First-principles data

At the r²SCAN+rVV10 level, cubic K2S3Sn2 (space group #199) shows a K_0 of 14 GPa.
At the r2SCAN level, orthorhombic GeMnO4 (space group #47) shows a K_0 of 255 GPa.
At the r²SCAN+U level, monoclinic CeO8SrV2 (space group #14) shows a K_0 of 86 GPa.
At the r²SCAN+rVV10 level, rhombohedral Ca2O8Ti3 (space group #166) shows a K_0 of 144 GPa.